DFT results

1. orthorhombic yttrium orthoaluminate (120) (Pnma, #62): r2SCAN meta-GGA specific surface energy 1.8 J m⁻²
2. rhombohedral Al3Dy2Fe14 (10-10) (R-3m, #166): r2SCAN meta-GGA specific surface energy 1.9 J m⁻²
3. RbSeS4 (P-1), (011) surface: r2SCAN+rVV10 specific surface energy 0.2 J m⁻²
4. monoclinic BMnSi (001) (P21/m, #11): r2SCAN meta-GGA specific surface energy 2.1 J m⁻²
5. cubic HfIr3 (211) (Pm-3m, #221): r2SCAN meta-GGA specific surface energy 3.0 J m⁻²
6. β-Ta (P42/mnm), (101) surface: r2SCAN meta-GGA specific surface energy 2.7 J m⁻² [experimental value: Ta (Im-3m): mean surface energy 2.5 J/m² (at the melting point)]
7. β-molybdenum diboride (01-15) (R-3m, #166): r2SCAN meta-GGA specific surface energy 2.9 J m⁻²
8. orthorhombic silver copper sulfide (001) (Pnma, #62): r2SCAN meta-GGA (remark: perhaps lowered by a distortion) specific surface energy 0.4 J m⁻²
9. HoGeSi (Cmcm), (061) surface: r2SCAN meta-GGA specific surface energy 0.9 J m⁻²
10. HgIn2Te (R-3m), (21-34) surface: r2SCAN+rVV10 (remark: perhaps lowered by a distortion) specific surface energy 0.5 J m⁻²
11. orthorhombic B4Mg2Ru5 (110) (Pbam, #55): r2SCAN meta-GGA specific surface energy 2.2 J m⁻²
12. tetragonal Pt4Rh5 (110) (I4/mmm, #139): r2SCAN meta-GGA specific surface energy 2.3 J m⁻²